Simulation summary

Calculations on F6 Ni1 Ti1 in R-3 with Boltzmann equation in r²SCAN yield a fraction of the phonon thermal conductivity carried by interband tunneling at 300 K (r2SCAN BTE) of 6.19 % and an average frequency-normalised phonon broadening at 300 K at the r2SCAN level of 2.6 %.